First-principles data

[HSE06+D3(BJ)] NbS5Te3W3 (space group P3m1, #156), P dopant on a S site (PS) (site 3 of 5), 1/15 substitution: substitution energy = 1.48 eV
[rev-vdW-DF2] Br6InTlZr (space group R3, #146): hole mass (harmonic mean over directions) = 1.994 m_e, highest zone-centre vibration of the computed cell = 218.4 cm⁻¹, energy of mixing from Tl2ZrBr6 and In2ZrBr6 in the R-3 structure = 0.131 meV/atom
[GGA-PBEsol] AuIr2La3Mg3 (space group P31m, #157), neutral Mg antisite on the Ir site (MgIr), 27-site supercell: density of states within about 0.4 eV of the Fermi level = 0.692 states/eV per atom
[GGA-PBEsol] GaIrO6Sr (space group P312, #149): energy of formation = -1.52 eV/atom